| formula | space group | case | theory | result |
|---|---|---|---|---|
| ScInN2 | Cmmm | - | GGA-PBE | E_form -0.75 eV atom⁻¹ |
| Ba2Si3Ge | Imm2 | +3% uniaxial strain along [010] | GGA-PBEsol | DOS within ~0.2 eV of E_F 0.324 states/eV per atom; strain energy per atom 3.868 meV/atom; uniaxial stress σ (positive in tension) 1.696 GPa |
| GaAlN2 | P3m1 | - | revPBE | average volume per atom 11.3 Å^3/atom |
| WMoO6 | Pmm2 | - | GGA-PBE | E_form -2.05 eV atom⁻¹ |
| Sn2GeSi | R3m | +2.4% biaxial strain in the (0001) plane | LDA | strain energy per atom 12.26 meV/atom; mean in-plane stress (negative in compression) 2.925 GPa |
| Ti2TaVS8 | Cmm2 | +1.5% biaxial strain in the (100) plane | GGA-PBEsol | total magnetic moment per atom 0.12 Bohr magnetons per atom |
| Pb3Sn3STe5 | Pmmm | - | r²SCAN | maximum first-shell bond length around tellurium 3.273 Å |
| chalcopyrite MgSnAs2 | I-42d | - | HSE06@PBE | theoretical band-gap energy 1.16 eV |